Computed values

Calculations on Co incorporated on the Zn sublattice in B4 zinc oxide (charge 0, spin 3/2, about C3v symmetry, nucleus: Zn with 4 O at 1.97 to 1.98 Å, 3.21 Å from the atom with the most spin, mean of 3 alike) with PBEsol on HSE06 geometries (remark: not a gapped ground state in this method; the isotropic part lacks core polarization) yield a ⁶⁷Zn isotropic hyperfine interaction A_iso of -1.69 MHz and an axial component (A∥ − A_iso)/2 of the ⁶⁷Zn hyperfine tensor of 0.25 MHz.